Computed values

With PBE, we obtain for substitutional P on the Te site (P$_{\mathrm{Te}}$) (site 1 of 2) in Cd$_6$S$_3$SeTe$_2$ [P3m1] (1 of 6 replaced) a substitution energy E$_{sub}$ of 1.1 eV.
With BLYP, we obtain for a neutral Te vacancy (V$_{\mathrm{Te}}$) in zinc telluride [Imm2] ((110) biaxial strain ε = -3%, 32-atom cell, Te-rich limit) (remark: doubtful: it includes the strain energy of another functional's geometry) a formation energy of 2.0 eV.
Calculations on Br substituting for Se in MgZnSe2 [R-3m] (1 in 26) with LDA (remark: doubtful: it includes the strain energy of another functional's geometry) yield a substitution energy E$_{sub}$ of -1.0 eV.
With HSE06@PBE, we obtain for Mg$_4$Te$_3$Se [P$\bar{4}$3m] a calculated band gap E$_g$ of 2.8 eV.
With PBE0@PBE, we obtain for neutral interstitial S (S$_{\mathrm{i}}$) in W$_4$SSe$_7$ [P3m1] (calculated in a cell of 36 atoms) a calculated largest energy gap near the Fermi level of 1.608 eV and a calculated HOMO-LUMO energy gap ΔE$_{HL}$ of 1.608 eV.
With RPBE, we obtain for a neutral O vacancy (V$_{\mathrm{O}}$) (4-fold site) in magnesium metatitanate [C2/m] (relative to the pure elements, supercell of 30 atoms) a formation energy of 5.5 eV.
With LDA, we obtain for Bi substituting for Se (next to 3 Cd and 1 Zn) in CdZnSe2 [P3m1] (1 in 16) (remark: doubtful: the moment doesn't fit the electron count, so bands are partly filled on this k-mesh) a net spin magnetisation per cell of 0.583 μB and a highest spin moment of any atom of 0.115 μB.
Calculations on a neutral B interstitial in NbC [I4/mmm] (under +1.6% of biaxial strain in the (001) plane, 32-atom cell, C-rich) with rSCAN (remark: doubtful: it includes the strain energy of another functional's geometry) yield a formation energy of 3.2 eV.